Computed values

amorphous Ta39Ti29B24Nb8 was studied in r²SCAN (remark: a learned potential made the glass; this method failed its lab check), where its total thermal conductivity (600 K) equals 8.96 W/(m K).